* Zn2SeTe (11-20) [R3m], 4.1 Å thick layer: HSE06@PBE theoretical smallest direct gap 3.289 eV; vs experimental value: bulk ZnSe0.5Te0.5 (alloy, F-43m): band gap 2.12 eV
* Sn2SSe [Pmc21], sheet, 4 layers: DFT (PBE) (remark: doubtful) electron affinity 3.93 eV